{"compound": "ZrWSe3Te", "space_group": "P3m1", "method": "mBEEF", "remark": "doubtful: a label or description may not fit the structure that was computed", "calculated E_g [eV]": 0.00}
{"compound": "tetragonal ordered Ta0.25Nb1.75Mo", "space_group": "I4/mmm, no. 139", "method": "DFT-PBEsol", "calculated E_g [eV]": 0.00}
{"compound": "CdZn3Hg2S5Se", "space_group": "Cm", "system": "+3.6% biaxial strain in the (001) plane, other dimensions held", "method": "DFT (LDA)", "calculated E_g [eV]": 0.15}
{"compound": "tetragonal CuNaC2", "space_group": "P4/mmm, no. 123", "system": "uniaxial [100] strain of -0.5%", "method": "DD-r2SCANH", "calculated E_g [eV]": 2.55}
{"compound": "MgTe", "space_group": "Fm-3m", "lab value": "MgTe (phase not stated): band gap 3.49 eV", "method": "LMBJ", "calculated E_g [eV]": 1.08}
{"compound": "monoclinic ordered Mg0.5Cd0.5Cl", "space_group": "C2/m, no. 12", "method": "HSE03", "calculated E_g [eV]": 0.41}
{"compound": "cubic CuMoTi2", "space_group": "Fm-3m, no. 225", "method": "DFT (LDA)", "calculated E_g [eV]": 0.00}
{"compound": "hexagonal HgO", "lab value": "HgO (montroydite, Pnma): band gap 1.9 eV", "method": "r2SCAN+D3(BJ)", "remark": "doubtful", "calculated E_g [eV]": 1.64}
{"compound": "monoclinic ordered Hf0.75Ti0.25O2", "space_group": "C2/m, no. 12", "system": "(001) in-plane biaxial strain of -0.8%", "method": "r2SCAN+D3(BJ)", "calculated E_g [eV]": 3.04}
{"compound": "monoclinic VNbMgO2F8", "space_group": "Cm, no. 8", "system": "uniaxial [100] strain of +3.6%", "method": "HSE06+D3(BJ)", "calculated E_g [eV]": 4.81}
{"compound": "orthorhombic Ru6ZrHf2Sc3", "space_group": "Immm, no. 71", "method": "PBEsol+DMFT", "calculated E_g [eV]": 0.00}
{"compound": "tetragonal AlNbW2", "space_group": "P42/mmc, no. 131", "method": "hybrid DFT (HSE06)", "calculated E_g [eV]": 0.00}
{"compound": "rhombohedral Al5In2As6P", "space_group": "R3m, no. 160", "method": "HISS", "calculated E_g [eV]": 1.92}
{"compound": "W2VC3", "space_group": "Cm", "method": "optB86b-vdW", "calculated E_g [eV]": 0.00}
{"compound": "RbLiBr2", "space_group": "Immm", "system": "-0.75% uniaxial strain along [100]", "method": "DFT-PBEsol", "calculated E_g [eV]": 4.16}
{"compound": "NiSn", "space_group": "Cmcm", "method": "DFT (r2SCAN)", "calculated E_g [eV]": 0.00}
{"compound": "tetragonal SnCdS2", "space_group": "P4/mmm, no. 123", "method": "SCAN", "calculated E_g [eV]": 0.00}
{"compound": "chalcopyrite GaCuSe2", "lab value": "band gap 1.7 eV (chalcopyrite, direct)", "method": "r2SCANh", "calculated E_g [eV]": 1.21}
{"compound": "orthorhombic AuPtCa2", "space_group": "Amm2, no. 38", "method": "rev-vdW-DF2", "calculated E_g [eV]": 0.00}
{"compound": "cubic AlCuAgIr", "space_group": "F-43m, no. 216", "system": "constrained to the IrPdCuAl lattice", "method": "hybrid DFT (HSE06)", "calculated E_g [eV]": 0.00}
{"compound": "tetragonal ZnK2O2", "space_group": "I4/mmm, no. 139", "method": "hybrid DFT (HSE06)", "calculated E_g [eV]": 3.49}
{"compound": "Rb3K3OTe2", "space_group": "Fmm2", "method": "DFT (r2SCAN)", "calculated E_g [eV]": 1.80}
{"compound": "rhombohedral HgSbP", "space_group": "R3m, no. 160", "method": "hybrid DFT (HSE06)", "calculated E_g [eV]": 0.00}
{"compound": "Mg3Pd4In2", "space_group": "P-3m1", "method": "DFT-PBEsol", "calculated E_g [eV]": 0.00}